When D03 Mg₃Y in Fm3̄m, cubic is calculated with PET-OMAD-S (machine-learned potential), the compression modulus is 39 GPa.

When orthorhombic Al₂NP in Pmc2₁, orthorhombic ([010] axis strained uniaxially by -1.5%) is calculated with WC, the E_strained − E_unstrained is 1.645 meV per atom and the axial stress under uniaxial loading (tensile positive) is -2.347 GPa.

When MgNb2B6 in P6/mmm is calculated with HSE06 hybrid DFT, the density of states within about 0.2 eV of the Fermi energy is 0.126 states/eV per atom.

We ran GGA-PBEsol on trigonal cadmium boride Cd₂B in P3̄m1, trigonal and found that its compression modulus is 93 GPa.